First-principles data

At the TPSS level, RuMoNb₂ (space group P4/mmm, No. 123) (fixed Nb₂MoCo cell) shows a computed VBM–CBM gap of 0.00 eV.
According to DFT-r2SCAN, Pd2AuTe6 (space group P-31m) (+1.2% biaxial strain in the (0001) plane) has a strain perpendicular to the (0001) plane of -1.407 %.
According to HSE12s, WRu3CoSi5 (space group P4mm) has a V/N of 12.0 Å3/atom.
At the MS-PBEl level, LaNiSn2 (space group Cmcm) shows a near-Fermi-level density of states (DOS, window half-width ≈ 0.2 eV) of 0.471 states/eV per atom.
According to PET-OMat-S (machine-learned potential), Cu₃Ta (space group P6̄m2, No. 187) has a V/N of 13.9 Å3/atom.
At the DFT-PBEsol level, ordered Cd₀.₂₅Mg₀.₇₅Se (space group I4̄2m, No. 121) shows a computed E_g (direct) of 1.971 eV.
According to MACE-MPA-0 (machine-learned potential), Cu₃Ni₄ (space group I4/mmm, No. 139) (+1.5% (001) biaxial strain) has an E_strain of 2.800 meV atom⁻¹ and an average of the two in-plane principal stresses (tension taken as positive) of 2.500 GPa.
According to DFT-PBEsol, Ti2TaNbCo12 (space group P4/mmm) (+1.6% uniaxial strain along [100]) has a V/N of 11.3 Å3/atom.
According to DFT-PBEsol, TiSSe (space group I2₁2₁2₁, No. 24) (uniaxially strained by +1% along [010]) has a unit-cell edge length a of 5.476 Å, a unit-cell parameter b of 5.559 Å, a unit cell dimension c of 10.12 Å, a density ρ of 3.425 g/cm^3, a mean NN distance of 2.303 Å and a shortest bond length from Ti to its first coordination sphere of 2.261 Å.
According to DFT-r2SCAN, CoRu₃Sc₂ (space group R3̄m, No. 166) has a heat of formation of -0.38 eV per atom.
At the DFT-r2SCAN level, BeCu2SiSe4 (space group Amm2) shows a V/N of 19.8 Å3/atom.
According to PET-MAD-S 1.6+D3(BJ) (machine-learned potential), LiYBaTe₃ (space group P2₁/m, No. 11) has a heat of formation of -1.76 eV per atom.